crystal & case & theory & remark & quadrupole coupling C_Q of ¹⁷O [MHz] & field-gradient asymmetry η \\
\hline
amorphous InGaZnO$_4$ & O atom (bonded to 3 In and 1 Ga at 1.90 to 2.37 Å), defect-free, melt-quenched sample 3 & r2SCAN & such values missed their lab check; a learned potential made the glass; the sign means little, as η is near 1 & 2.66 & 0.92 \\